- Hf-Pt-Zn compound Hf<sub>2</sub>Pt<sub>9</sub>Zn in #123, Cu-on-Pt substitution (site 2 of 4), 1 in 18: r2SCAN+SOC mean density of states in a window of roughly ±0.4 eV centred on E<sub>F</sub> 0.413 states/eV per atom
- copper germanide CuGe in #194: DFT-HSE06 mean density of states in a window of roughly ±0.4 eV centred on E<sub>F</sub> 0.274 states/eV per atom
- calcium ruthenium lead oxide CaRuPb<sub>2</sub>O<sub>6</sub> in #14: mBEEF mean density of states in a window of roughly ±0.4 eV centred on E<sub>F</sub> 0.226 states/eV per atom, spin polarization near the Fermi level 63.06 %, maximum local spin moment 1.574 Bohr magnetons
- Ag-Al compound Ag<sub>4</sub>Al<sub>5</sub> in #12, neutral Al vacancy (next to 6 Ag and 6 Al), 27-atom cell: DFT-PBEsol mean density of states in a window of roughly ±0.4 eV centred on E<sub>F</sub> 0.280 states/eV per atom
- MgPdAg6 in Fmmm: vdW-DF-C09 mean density of states in a window of roughly ±0.4 eV centred on E<sub>F</sub> 0.316 states/eV per atom
- Pd-Au compound PdAu in #166: DFT (LDA) mean density of states in a window of roughly ±0.4 eV centred on E<sub>F</sub> 0.770 states/eV per atom
- Co-Cu compound Co<sub>2</sub>Cu<sub>5</sub> in #166: DFT (LDA) mean density of states in a window of roughly ±0.4 eV centred on E<sub>F</sub> 0.576 states/eV per atom, spin polarization near the Fermi level -38.80 %, maximum local spin moment 1.537 Bohr magnetons
- tantalum niobium carbide TaNb<sub>2</sub>C<sub>3</sub> in #12, neutral Nb vacancy (site 1 of 3), 36-atom cell: DFT-HSE06 mean density of states in a window of roughly ±0.4 eV centred on E<sub>F</sub> 0.247 states/eV per atom